{"compound": "a-InGaZnO4 (low density, 5.53 g/cc)", "system": "O atom (bonded to 1 In, 1 Ga and 1 Zn at 1.88 to 2.05 Å), undefected host, quenched structure no. 7", "method": "r²SCAN with semicore states", "remark": "such values missed their lab check; a learned potential made the glass; the sign means little, as η is near 1", "¹⁷O quadrupolar coupling constant C_Q [MHz]": -4.68}